Computed values

1. cubic ZrPtGe (F4̄3m): mBJ mean electron mass 1.19 electron masses
2. Mg2ZnCdTe4 (P-4m2), 2 + 2 superlattice: DFT (PBEsol) mean electron mass 0.12 electron masses
3. orthorhombic NaAuO (Cmme): DFT (PBEsol) mean electron mass 0.89 electron masses
4. AlGaAs2 (P3m1), 4 + 4 superlattice: PBE+D3 mean electron mass 0.12 electron masses
5. monoclinic Li₂Cu₂TiS₄ (Cm), superlattice, 2/2 stacking: DFT (PBE) mean electron mass 1.40 electron masses
6. tetragonal Cd₂MgZnO₄ (P4̄m2), superlattice, 1/1 stacking: mBJ mean electron mass 0.34 electron masses
7. rhombohedral BaSrHfSnO₆ (R3̄m), superlattice, 2/2 stacking: DFT-LDA mean electron mass 0.36 electron masses
8. Sn2Ge2SSeTe2 (Pm), 4 + 4 superlattice: r2SCAN+rVV10 (remark: doubtful) mean electron mass 0.26 electron masses
9. monoclinic Cd₃ZnTeSSe₂ (Pm), superlattice, 3/3 stacking: DFT (PBEsol) (remark: doubtful: the cells may differ in a second way, such as a distortion that only some of them made, so their differences needn't come from the stated change) mean electron mass 0.07 electron masses
10. As2SSeI2 (Pmn21): mBJ mean electron mass 0.29 electron masses
11. orthorhombic Al₃PSbAs (Pmm2), superlattice, 1/1 stacking: PBE+D3(BJ) mean electron mass 0.24 electron masses
12. tetragonal CsKSn₂I₆ (P4/mmm), superlattice, 1/1 stacking: BLYP mean electron mass 0.15 electron masses
13. monoclinic Ga₃PAsSb (Cm): DFT (PBEsol) mean electron mass 0.04 electron masses
14. Cd4Zn2Se3S3 (Pm), 1 + 1 superlattice: revPBE+D3(BJ) mean electron mass 0.11 electron masses
15. tetragonal Ba₂F₂BrCl (P4mm), superlattice, 1/1 stacking: DFT (PBEsol) mean electron mass 0.53 electron masses
16. NaAgCl2 (Pmmn), 2 + 2 superlattice: DFT (r2SCAN) mean electron mass 0.36 electron masses